DFT results

Task: estimate the r2SCAN result for FePd3Au (C2/c).
Answer: density of electronic states at εF 0.58 per eV per atom

Q: What does r2SCAN give for Hf2RuSi2 (C2/m)?
A: The density of electronic states at εF is 0.35 per eV per atom.

Q: What does r2SCAN give for ordered Mg2IrSn0.5Si0.5 (P-6m2)?
A: The density of electronic states at εF is 0.29 per eV per atom.

Task: estimate the r2SCAN result for ZrNiPt2 (I4/mmm).
Answer: density of electronic states at εF 0.45 per eV per atom

Task: estimate the r2SCAN result for PdCuAu (I4mm).
Answer: density of electronic states at εF 0.29 per eV per atom

Q: What does r2SCAN give for La2Rh4Bi3 (Cmce)?
A: The density of electronic states at εF is 0.62 per eV per atom.

Q: What does r2SCAN give for Sc2Cu2Bi (P4/mbm)?
A: The density of electronic states at εF is 0.31 per eV per atom.

Task: estimate the r2SCAN result for La2AuAl (P4/mmm).
Answer: density of electronic states at εF 0.79 per eV per atom

Task: estimate the r2SCAN result for MgPd6Pt2 (P42/mnm).
Answer: density of electronic states at εF 1.10 per eV per atom

Task: estimate the r2SCAN result for Nb3Rh (Fm-3m).
Answer: density of electronic states at εF 0.59 per eV per atom

Task: estimate the r2SCAN result for Sr2RhSi (Amm2).
Answer: density of electronic states at εF 0.46 per eV per atom

Q: What does r2SCAN+rVV10 give for LiSn3I8 (R-3m)?
A: The density of electronic states at εF is 0.74 per eV per atom.

Q: What does r2SCAN give for La2Ag4Zn3In (P-4m2)?
A: The density of electronic states at εF is 0.68 per eV per atom.

Task: estimate the r2SCAN+rVV10 result for La5PTe4 (I4/mmm).
Answer: density of electronic states at εF 0.54 per eV per atom

Q: What does r2SCAN give for Fe4Ir2AlSi (P-4m2)?
A: The density of electronic states at εF is 0.52 per eV per atom.

Q: What does r2SCAN give for La2Ni2Sn (C2/c)?
A: The density of electronic states at εF is 0.60 per eV per atom.

Task: estimate the r2SCAN result for MgRhAs (P4/nmm).
Answer: density of electronic states at εF 0.49 per eV per atom

Task: estimate the r2SCAN result for Hf3TiC4 (Pm-3m).
Answer: density of electronic states at εF 0.12 per eV per atom

Task: estimate the r2SCAN result for La2Ir2Ge2C (C2/m).
Answer: density of electronic states at εF 0.59 per eV per atom

Task: estimate the r2SCAN result for NiPdCuZn (F-43m).
Answer: density of electronic states at εF 0.20 per eV per atom

Task: estimate the r2SCAN result for Ca2ScPt7As3 (I-4m2).
Answer: density of electronic states at εF 0.30 per eV per atom

Task: estimate the r2SCAN result for Pt9In2Bi (P4/mmm).
Answer: density of electronic states at εF 0.48 per eV per atom

Q: What does r2SCAN+rVV10 give for AuGaTe4 (C2/m)?
A: The density of electronic states at εF is 0.35 per eV per atom.

Task: estimate the r2SCAN result for In6Ga5Sn (C2/m).
Answer: density of electronic states at εF 0.42 per eV per atom